Simulation summary

DFT (PBE) predicts that Ta2 Ti3 in P3m1 has a density of states within about 0.2 eV of the Fermi energy of 1.397 states/eV per atom.

r2SCAN meta-GGA predicts that Mg1 O6 Re1 Sr2 in Fm-3m has a density of states within about 0.2 eV of the Fermi energy of 0.337 states/eV per atom, a spin polarization near the Fermi level of 99.61 % and a maximum spin magnetic moment on a single atom of 0.475 Bohr magnetons.

DFT (PBEsol) gives TaTi3Si2Ge2 in Pmmm (-1.5% biaxial strain in the (100) plane) (remark: doubtful: the average over energy may be far from the value at the Fermi level itself, and can even change the other way) a density of states within about 0.2 eV of the Fermi energy of 0.608 states/eV per atom.

DFT (PBEsol) predicts that Co1 Fe2 Ni1 in P4/mmm (biaxially strained by +1% in the (001) plane) has a density of states within about 0.2 eV of the Fermi energy of 1.155 states/eV per atom, a mean magnitude of the group velocity on the Fermi surface of 2.525 10⁵ m/s, a spin polarization near the Fermi level of -75.04 %, a maximum spin magnetic moment on a single atom of 2.673 Bohr magnetons, an energy relative to the unstrained structure of 1.029 meV per atom and a mean in-plane normal stress in the tension-positive convention of 1.816 GPa.

DFT (PBE) predicts that B2 Cr1 Zr2 in P4/mbm ((001) biaxial strain, ε_∥ = +3%, ε_⊥ = 0) (remark: not the ground state) has a density of states within about 0.2 eV of the Fermi energy of 0.747 states/eV per atom, a spin polarization near the Fermi level of -49.75 %, a maximum spin magnetic moment on a single atom of 1.261 Bohr magnetons, an energy relative to the unstrained structure of 29.68 meV per atom and a mean in-plane normal stress in the tension-positive convention of 11.21 GPa.

LAK gives Ba2 O6 Ta1 Ti1 in P4/mmm (at 12 GPa) a density of states within about 0.2 eV of the Fermi energy of 0.201 states/eV per atom.

DFT (PBEsol) gives Co2 Gd1 in F-43m a density of states within about 0.2 eV of the Fermi energy of 1.365 states/eV per atom and a maximum spin magnetic moment on a single atom of 6.776 Bohr magnetons.

TPSS gives As1 Co1 P1 Pt1 in Pmm2 (constrained to the CoNiPAs lattice) a density of states within about 0.2 eV of the Fermi energy of 0.487 states/eV per atom.

DFT-LDA predicts that VFe2Co in P4/mmm (+1.5% uniaxial strain along [100]) (remark: doubtful) has a density of states within about 0.2 eV of the Fermi energy of 1.069 states/eV per atom, a mean magnitude of the group velocity on the Fermi surface of 2.030 10⁵ m/s, a spin polarization near the Fermi level of -67.25 % and a maximum spin magnetic moment on a single atom of 1.679 Bohr magnetons.

r2SCAN meta-GGA predicts that Cu5 Pd1 Sn2 in Pm (under uniaxial strain of -0.5% in the [100] direction) has a density of states within about 0.2 eV of the Fermi energy of 0.294 states/eV per atom, an energy relative to the unstrained structure of 0.117 meV per atom and an axial stress under uniaxial loading (tensile positive) of -0.650 GPa.

DFT (PBEsol) predicts that Ge1 Nb2 Si5 V1 in I4mm has a density of states within about 0.2 eV of the Fermi energy of 0.351 states/eV per atom.

DFT (PBE) predicts that Ag1 Cu1 Ni4 Sn2 in R-3m (uniaxially strained by +2.4% along [1-100], zero transverse strain) has a density of states within about 0.2 eV of the Fermi energy of 0.579 states/eV per atom, an energy relative to the unstrained structure of 5.146 meV per atom and an axial stress under uniaxial loading (tensile positive) of 4.751 GPa.

DFT (PBEsol) gives Al2 Bi1 O6 Ti1 in R32 a density of states within about 0.2 eV of the Fermi energy of 0.342 states/eV per atom, a spin polarization near the Fermi level of 99.17 % and a maximum spin magnetic moment on a single atom of 0.934 Bohr magnetons.

r2SCAN meta-GGA gives ordered In0.5Ga0.5 in Pm-3m a density of states within about 0.2 eV of the Fermi energy of 0.398 states/eV per atom.

DFT (PBEsol) predicts that cubic Laves phase HfZn2 (shear strain of +1.5% between the [001] and [110] directions) has a density of states within about 0.2 eV of the Fermi energy of 1.123 states/eV per atom, an energy relative to the unstrained structure of 0.701 meV per atom and a σ_shear of 0.984 GPa.

LAK gives Ag3 Ta1 in Pm-3m (under uniaxial strain of +1.5% in the [111] direction) a density of states within about 0.2 eV of the Fermi energy of 1.635 states/eV per atom.